Calculated properties

With r2SCAN+rVV10, we obtain for Mo(CO)6 adsorbed on a full inhibitor layer of isopropanol (bound by iPrOH + OH* → C3H7O* + H2O; 3.6 per nm²), less one molecule per cell, on a-Al2O3 with a surface OH coverage of 7.2 per nm² (1.11 nm² cell) (remark: one patch of a glass that a learned potential made; the slab has a lower form) a shortest distance from the molecule's O to the surface's H of 2.11 Å, a height of the precursor's Mo above the undisturbed layer's top heavy atom of 0.9 Å and a net Bader charge of the adsorbed molecule of -0.04 e.
With r2SCAN+rVV10, we obtain for octylphosphonic acid adsorbed on a-SiO2 with a surface OH coverage of 4.1 per nm² (2.90 nm² cell) (remark: one patch of a glass that a learned potential made; the slab has a lower form) a shortest distance from the molecule's O to the surface's H of 1.68 Å, a shortest distance from the molecule's H to the surface's O of 1.87 Å and a net Bader charge of the adsorbed molecule of 0.05 e.
With r2SCAN+rVV10, we obtain for Mo(CO)6 adsorbed on amorphous Si3N4 with 4.3×10¹⁴ cm⁻² NH2 and 4.3×10¹⁴ cm⁻² NH (1.16 nm² cell) (remark: one patch of a glass that a learned potential made; the slab has a lower form) a shortest distance from the molecule's O to the surface's H of 2.25 Å and a net Bader charge of the adsorbed molecule of -0.04 e.